Simulation summary

1. Sn₆Cu₃Ir₈Zr₇Sc₃Li₄Sb₄ (P2): DD-r2SCANH with spin-orbit coupling calculated band gap Eg 0.81 eV
2. ScMg3 (I-43m): BEEF-vdW ρ_calc 2.08 g/cm³, energy relative to competing phases 37 meV per atom, DOS at the Fermi level 0.76 per eV per atom